Simulation summary

| Formula | Symmetry | Functional | Shifted height of the branch point above the conduction-band bottom [eV] |
|---|---|---|---|
| ZnCdOS | Pca2₁, no. 29 | derived from HSE06 and from an estimate of the branch point (r²SCAN) | -0.10 |
| SnAl₂Mg₃Te₈ | P4̄, no. 81 | derived from HSE06 and from an estimate of the branch point (r²SCAN+rVV10) | -0.30 |
| SnIn₂ZnN₄ | Pmn2₁, no. 31 | derived from HSE06 and from an estimate of the branch point (r²SCAN) | 0.69 |
| Cd₁₆O₃S₁₃ | P4̄m2, no. 115 | derived from HSE06 and from an estimate of the branch point (r²SCAN+rVV10) | 0.28 |
| wurtzite-derived CdGeN₂ | - | derived from HSE06 and from an estimate of the branch point (r²SCAN) | -0.02 |
| Tl₂Ge₂O₇ | Imma, no. 74 | derived from HSE06 and from an estimate of the branch point (r²SCAN) | 1.480 |
| Hg4InGa7O16 | R-3m | derived from HSE06 and from an estimate of the branch point (r²SCAN+rVV10) | 0.93 |
| Mg2Zn2InNS4 | Pca21 | derived from HSE06 and from an estimate of the branch point (r²SCAN) | -0.38 |
| Hg3AlTe3Br3 | R3 | derived from HSE06 and from an estimate of the branch point (r²SCAN+rVV10) | -0.88 |
| In4GaN5 | P21 | derived from HSE06 and from an estimate of the branch point (r²SCAN) | 0.77 |